At the PET-OMat-S (machine-learned potential) level, ScZnAlC₂ (scandium zinc aluminum carbide) [No. 115] (at 3 GPa) shows an atomic volume of 13.2 Å³ per atom.
At the DFT (PBE) level, Sr₂MnO₄ (strontium manganese oxide) [No. 139] (remark: doubtful) shows an electronic density of states near the Fermi level (within about 0.2 eV) of 0.073 states/eV per atom and a degree of spin polarisation around EF of 99.94 %.
According to DFT (PBE), CuAu-ordered InGaSb₂ has an atomic volume of 33.2 Å³ per atom.
At the rev-vdW-DF2 level, HfZrN₂ (hafnium zirconium nitride) [No. 12] (ordered variant in R3̄m) shows an electronic density of states near the Fermi level (within about 0.4 eV) of 0.309 states/eV per atom.
According to DFT (PBEsol), Ca₂YTaF₁₂ (calcium yttrium tantalum fluoride) [No. 21] (lattice parameters set to Sr₂YTaF₁₂ values) has a mean nearest-neighbour distance of 2.100 angstrom and a mean bond length between the Ca site and its 10 nearest neighbours of 2.651 angstrom.
According to DFT (PBE), LiCuZr₄S₈ (lithium copper zirconium sulfide) [No. 216] has a density of 3.957 g/cc, a mean nearest-neighbour distance of 2.412 angstrom, an a-axis length of 10.51 angstrom and a mean bond length between the Zr site and its 6 nearest neighbours of 2.589 angstrom.
At the DFT (PBEsol) level, a two-dimensional (2D) nanosheet of PtSSe (both in-plane lattice constants changed by +1%) (remark: doubtful) shows a valence band maximum below the vacuum level of 6.32 eV.
According to DFT (PBEsol), Pb₂SbTaO₆ [No. 38] has an a-axis length of 8.135 angstrom, a b-axis length of 6.162 angstrom, a c lattice constant of 6.145 angstrom, a density of 8.766 g/cc and a mean nearest-neighbour distance of 2.066 angstrom.
According to DFT (PBEsol), ZrVC2 [R-3m] (remark: doubtful: it includes the strain energy of another functional's geometry) has a formation energy of -0.64 eV/atom.
According to PBE+D3(BJ), MoSSe [No. 186] has an atomic volume of 18.4 Å³ per atom.
At the PET-OMat-S+D3(BJ) (machine-learned potential) level, Zn₂SeTe [No. 115] shows an atomic volume of 25.4 Å³ per atom.
At the DFT (PBE) level, ScGaN2 [R-3m] shows a CBM effective mass of 0.51 m_0.